At the HSE06 ΔSCF level, an O atom (bonded to 1 B at 1.36 Å and 1 Si at 1.62 Å with an angle of 130°; bonded to the added B; 5.2 Å into the amorphous SiO2 from the interface) at a Si dangling bond (backed by three O) with B in place of the Si (charge 0; 4.1 Å into the amorphous SiO2 from the interface) in a stack of SiO2/Si(110) interface (remark: atoms' shifts narrowly missed their lab check; one small model of the interface) shows a change in the same atom's O 1s binding energy on introducing the defect of 0.30 eV.
At the HSE06-D3(BJ)//r2SCAN+rVV10 with a ωB97M-V cluster correction level, the reaction N-H* + Si(OMe)4 → N-Si(OMe)3* + MeOH (first ligand exchange) on (0001) face of β-Si3N4 bearing 6.0 NH2 and 6.0 NH per 100 Å² (1.50 nm² cell) (remark: r2SCAN+rVV10 missed its lab check on barriers; a higher saddle may lie on the way) shows an intrinsic activation energy (adsorbed state to transition state) of 1.21 eV, an energy of the activated complex with the isolated reactants taken as zero of 0.51 eV, an E(TS) − E(adsorbed products) of 0.85 eV and a maximum rise in energy from any state to a later one on the full reaction and desorption profile of 1.21 eV.